First-principles data

- CCF on Ir(111): RPBE//rev-vdW-DF2 (remark: the same calculation in rev-vdW-DF2 missed its lab check) formation energy taking CH<sub>4</sub>(g), HF(g) and H<sub>2</sub>(g) as reference states 4.25 eV
- Rh_2/θ-TaN(0001)-Ta (clean surface, Ta-terminated), lowest form found, unreacted with the surface: GGA-PBEsol (remark: the same calculation in r2SCAN+rVV10 missed its lab check) −E<sub>form</sub> per atom of the adsorbed cluster, relative to isolated adatoms (positive = stable) -0.05 eV, energy to remove one atom from the cluster as an isolated adatom -0.11 eV, energy per atom relative to the bulk metal -0.81 eV, E<sub>b</sub>/n relative to isolated gas-phase atoms (positive = bound) 7.48 eV
- InGaZnO<sub>4</sub> (amorphous, low density, 4.75 g/cm³), In atom (with a share of the trapped electrons; neighbours O at 2.17 and 2.22 Å; nearest metal Zn at 3.21 Å; 3.54 Å from the defect) at interstitial H (charge -1; as a hydroxyl; nearest metals Ga at 2.4 Å, Ga at 2.5 Å, Zn at 2.5 Å, Zn at 3.2 Å and In at 3.4 Å): LAK on r2SCAN geometries (remark: such values missed their lab check, which had only other elements; a learned potential made the glass; metals trap two of the electrons, and in HSE06 such forms are almost never as stable as charge +1; includes a lasting rearrangement of the glass) ¹¹⁵In C_Q -399 MHz, quadrupolar asymmetry parameter η<sub>Q</sub> 0.89
- freestanding Hf<sub>0.5</sub>Zr<sub>0.5</sub>O<sub>2</sub> membrane with (101) faces and 6 cation layers, derived from the tetragonal P42/nmc polymorph, indexed on a 3.6 × 3.6 × 5.2 Å cell, Hf and Zr in alternate planes, bare, doped with 1 Ge for Hf per 45 Å² cell, dopants in the outermost cation layer: r2SCAN+rVV10 (remark: not checked against measurements; the k-mesh can miss a band edge) dopant-side surface ionization potential 6.96 eV, VBM depth below the far-side vacuum level 6.99 eV, electron affinity (EA) at the face closest to the dopants 2.75 eV, far-side electron affinity 2.78 eV, computed band-gap energy (counting any surface states) 4.21 eV
- the gas-phase dissociative electron attachment e⁻ + LaOF → LaO⁻ + F: B2GP-PLYP-D3(BJ)//ωB97X-D3(BJ) (remark: not checked against measurements) E<sub>th</sub> (thermochemical, 0 K) 5.09 eV
- dissociation of adsorbed cyclo[C(C(C)(CH<sub>3</sub>))CCC(CH<sub>2</sub>)CHCH] into cyclo[C(C(C)(CH<sub>3</sub>))CCC(CH)CHCH]* and H* on Ru(0001): r2SCAN+rVV10//rev-vdW-DF2 (remark: not checked against measurements) Δ<sub>r</sub>E for separately adsorbed species 0.37 eV
- clean TiN(100) surface, tricarbonyl(2,3-dimethylbutadiene)ruthenium adsorbed on a full inhibitor layer of butanethiol (bound by BuSH → C4H9S* + ½ H2; 5.6 per nm²), 1.78 nm² cell: r2SCAN+rVV10 (remark: its electronic state is in doubt; the reference layer relaxed to a lower form) smallest adsorbate–inhibitor H–H separation 2.20 angstrom, precursor Ru height above the top non-hydrogen atom of the undisturbed layer 4.0 angstrom, net Bader charge on the adsorbed molecule -0.01 e
- beta-Si<sub>3</sub>N<sub>4</sub>, substitutional boron impurity at the silicon site complexed with a substitutional carbon impurity at the silicon site, charge +1, Cs symmetry, local vibrational mode: the 3rd highest of 4 found about its light atoms, in a phonon gap: r²SCAN (remark: its lab check passed, but had no case like this; further local modes may be missing) ¹¹B→¹⁰B isotope shift of the harmonic frequency for the defect's B atom 5.9 cm⁻¹
- glassy SiO<sub>2</sub>, reaction Si-O + HCl → Si-Cl + H-O of one molecule with one Si-O bond, at one 1.61 Å bond picked as typical, with the attacked Si bonded to 4 O, and the leaving O to 2 Si at an angle of 158° to the bond: transition-state theory on r2SCAN+rVV10 (remark: not checked against measurements; a learned potential made the glass; rough, as the saddle's unstable mode wasn't resolved; no tunnelling or back reaction) log10 of the frequency factor in s⁻¹ at 900 °C, zero-point term included 11.7
- gaseous InF3(PMe3), name: trifluoro(trimethylphosphine)indium: PBE0-D3(BJ)//ωB97X-D3(BJ) (remark: not checked against measurements) vertical ionization energy 10.31 eV, AIE (cation is a loosely bound fragment complex) 8.88 eV, adiabatic electron affinity EA_ad 1.00 eV, VDE of the anion 2.49 eV
- the gas-phase dissociative ionization e⁻ + MgCl(OtBu) → MgCl⁺ + OtBu + 2 e⁻: PBE0-D3(BJ)//ωB97X-D3(BJ) (remark: not checked against measurements) E<sub>th</sub> (thermochemical, 0 K) 11.68 eV
- Cl-passivated Si(001)-(2×1) with +3.0% biaxial in-plane strain, reaction H(g) + Cl* → HCl(g) (abstraction by a radical) at a surface Si atom, 2.51 nm² cell: transition-state theory on RPBE//r2SCAN+rVV10 (remark: r2SCAN+rVV10 missed its lab check on barriers) log10 of the gas-surface reaction rate in s⁻¹ per free site at a reactant gas pressure of 1 Torr and 400 °C 4.1, log10 of the gas-surface reaction rate in s⁻¹ per free site at a reactant gas pressure of 1 Torr and 600 °C 4.5, log10 of the gas-surface reaction rate in s⁻¹ per free site at a reactant gas pressure of 1 Torr and 800 °C 4.8, log10 of the gas-surface reaction rate in s⁻¹ per free site at a reactant gas pressure of 1 Torr and 1000 °C 5.1
- hydroxylated α-Al<sub>2</sub>O<sub>3</sub>(0001) surface with 15.3 bridging OH groups per nm², band of the C-C stretch of CH bonded to two C and Hf (mixed with the bend of CH bonded to two C and Hf; the 2nd highest in wavenumber of 4 such; 2 modes per cell) at the reacting site after the step O-H* + Hf(MeCp)2Me(OMe) → O-Hf(MeCp)2(OMe)* + CH4, 1.4 nm² cell: GGA-PBEsol (remark: the product may have lower forms) ⟨d⟩ of the stretching bonds 1.417 angstrom
- Al3Sc (space group Pm-3m), Si on Sc's site: r²SCAN QTAIM atomic charge q(Si) -1.19 e, Si magnetic moment 0.0 μB, relaxation volume -1.7 Å3, minimum Si-Al distance 2.78 angstrom
- clean Cu(111), ordered monolayer of the thiol C4H10S (R-SH → RS* + ½ H2, R = butyl), 3.64 molecules per nm², 1 per cell: r2SCAN+rVV10 on rev-vdW-DF2 geometries (remark: this kind of calculation missed its lab check; without the metal adatoms that real thiolates bind; such changes were mostly too negative) Φ<sub>coated</sub> − Φ<sub>uncoated</sub> -1.04 eV
- a-HfO<sub>2</sub> with an OH site density of 6.7 sites/nm², reaction C6H11O* + H* → C6H12O at a full inhibitor layer of 3-hexyne (bound by hexyne + H* → C6H11*; 2.5 per nm²), 1.19 nm² cell: ωB97M-V//r2SCAN+rVV10 (remark: r2SCAN+rVV10 missed its lab check on layers' densities and losses; one patch of a glass that a learned potential made) activation energy 0.64 eV, E<sub>rxn</sub>, adsorbed final state 0.35 eV, reaction energy with products at infinite separation 1.70 eV, by-product desorption energy 1.35 eV
- La in place of Hf paired with a vacancy of O at the 180° domain wall on (100) in polar orthorhombic (Pca21) HfO2, with the tetragonal pattern kept and the polar layers in register, charge +1, defect at (0.5, 0, 0.5) and (0.25, -0.25, 0.25) of the non-polar parent's cell, 3-fold O site, one defect per 51 Å² of wall, wall moving with oxygen staying in its cation tetrahedron: r2SCAN+rVV10 (remark: not checked against measurements; depends on the cell's width) domain-wall motion barrier without the defect, for the same wall area 0.308 eV
- clean Mo(110), ordered monolayer of the thiol C6H5F9S (R-SH → RS* + ½ H2, R = 1H,1H,2H,2H-perfluorohexyl): r2SCAN+rVV10 on rev-vdW-DF2 geometries (remark: this kind of calculation missed its lab check) molecular areal density of lowest energy per molecule (candidates 2.38, 2.86 and 3.58) 2.38 molecules/nm²
- the product complex of the gas-phase silylation Al(CH3)2Cl + Si2H6 → Al(SiH3)(CH3)Cl + SiH3CH3, singlet: ωB97X-D3(BJ) aluminum–carbon distance for the bond that the reaction cleaves 3.73 angstrom, Mayer bond order of the Al–C bond broken in the reaction 0.00, interatomic distance for the Si–Si bond that undergoes cleavage 3.66 angstrom, Mayer bond order of the breaking Si–Si bond 0.03, separation of the aluminum and silicon atoms between which the reaction forms a bond 2.44 angstrom, Mayer bond order (MBO) of the Al–Si bond created during the reaction 0.90
- gas-phase ion-pair formation e⁻ + ZrMe → Zr⁺ + CH3⁻ + e⁻: PBE0-D3(BJ)//ωB97X-D3(BJ) (remark: not checked against measurements; a ground state's spin is unsure; an atom's spin-orbit lowering may be too small) E<sub>th</sub> (thermochemical, 0 K) 9.14 eV
- the gas-phase ion-pair formation e⁻ + AlH2(vinyl) → AlH2⁺ + C2H3⁻ + e⁻: CCSD(T)//ωB97X-D3(BJ) (remark: not checked against measurements) E<sub>th</sub> (thermochemical, 0 K) 10.33 eV
- gaseous Ni(EtCp)(OH), name: (ethylcyclopentadienyl)(hydroxo)nickel: ωB97X-D3(BJ) shortest central atom–ligand distance d(Ni–C) 2.148 angstrom, maximum centre-to-ligand Ni–C distance 2.177 angstrom, interatomic distance d(Ni-O) 1.764 angstrom, EtCp-Ni-O angle 164 degrees
- adsorbed SiF<sub>2</sub>I on Co/Si-terminated CoSi<sub>2</sub>(110): optB88-vdW//rev-vdW-DF2 (remark: the same calculation in rev-vdW-DF2 missed its lab check; some starts fell apart, so it may be short-lived) formation energy referenced to gas-phase HF, SiH<sub>4</sub>, HI and H<sub>2</sub> -4.70 eV
- polar orthorhombic (Pca21) Hf<sub>0.5</sub>Zr<sub>0.5</sub>O<sub>2</sub> with Ca on 3.12% of the cation sites and compensating vacancies on 1.56% of the O sites, (001) film at -2% biaxial strain, one quasi-random Zr16Hf15CaO63 cell, uniform polarization reversal with oxygen crossing the cation planes, through Pbcm: HSE06 on r2SCAN+rVV10 geometries (remark: not checked against measurements) activation barrier for ferroelectric switching 157.4 meV per formula unit
- the 180° domain wall on (100) in polar orthorhombic (Pca21) ZrO2, with the tetragonal pattern reversed and the polar layers in register, at +2% biaxial strain across the polar axis: GGA-PBEsol (remark: not checked against measurements) domain wall formation energy (DWE) 312.7 mJ/m², E<sub>b</sub> for moving the whole wall by one step via oxygen crossing the cation plane 13.9 mJ/m², ΔP across the domain wall (oxygen crossing the cation plane) 139.0 μC/cm²
- C dangling bond back-bonded to three Si atoms near the SiO<sub>2</sub>/4H-SiC(11-20) interface, 0.9 Å into the 4H-SiC from interface 1: HISS (remark: one site in one model; one charge is only metastable; the same calculation in HSE06 failed its lab check) defect level (+1/0) above E<sub>V</sub> of 4H-SiC -0.09 eV
- gas-phase reaction TeH(OEt) → TeH(OH) + C2H4: PBE0-D3(BJ) transition-state imaginary wavenumber (magnitude) 1244 cm⁻¹, length of the C-H bond being cleaved at the first-order saddle point 1.606 angstrom, length of the O-C bond being cleaved at the first-order saddle point 1.633 angstrom, d(O-H) of the forming bond in the transition state 1.114 angstrom
- reaction cyclo[CH(SiI2)CHCHCHCH]* → cyclo[CH(SiI)CHCHCHCH]* + I* on Si-terminated TiSi(210) (axes b < c < a): r2SCAN+rVV10//rev-vdW-DF2 (remark: not checked against measurements) Δ<sub>r</sub>E for separately adsorbed species -0.06 eV
- short-circuited Ru(0001)/Pca2_1-Hf<sub>0.5</sub>Zr<sub>0.5</sub>O<sub>2</sub>(111)/Ru(0001) heterostructure, 6 cation planes thick, ordered alloy, hcp Ru strained to fit the film, abrupt single-domain model, polarization counted from cubic fluorite, with 1/4 O added for each outermost cation at its top interface, polarized toward the top interface: r2SCAN+rVV10 (remark: not checked against measurements) out-of-plane E-field in the film (negative if depolarizing) 0.9 MV/cm
- ZnO, substitutional copper impurity at the zinc site complexed with a substitutional tin impurity at the zinc site, charge +1, atom: O with 1 Sn at 1.98 Å and 3 Zn at 2.05 to 2.10 Å, 2.0 Å from the defect: r2SCAN ΔSCF (remark: such values missed their lab check) O 1s core-level shift relative to the perfect crystal 1.18 eV, initial-state contribution to the O 1s core-level shift relative to the perfect crystal 1.37 eV, core-hole screening component of the oxygen 1s XPS chemical shift vs. the defect-free crystal -0.19 eV
- zinc-blende GeSi (space group F-43m), Be on Si's site: HSE shortest Be–Ge bond length, q = -1 2.23 angstrom, off-centre displacement of the Be atom at charge -1 0.04 angstrom, shortest Be–Ge bond length, q = -2 2.22 angstrom, off-centre displacement of the Be atom at charge -2 0.07 angstrom
- free-standing GaS monolayer with Ge at the Ga site: rev-vdW-DF2 ground-state charge for electron chemical potential at midgap 1 e